Ca2ZrSnN4 (space group P2/c), (121) surface, slab: large | the study of adsorption in HSE06+D4 (starting from r2SCAN+D3's structures) | adsorption energy of CO by HSE06+D4 -1.91 eV
CsCuHfSe3 (space group Cmcm, orthorhombic), (130) surface, slab: large | the study of adsorption in HSE06+D4 (starting from r2SCAN+rVV10's structures) | adsorption energy of CO by HSE06+D4 -0.79 eV